## ScTaO4 (Cmmm)
SevenNet-l3i5+D3(BJ) (machine-learned potential) results
atomic volume: 12.0 A^3/atom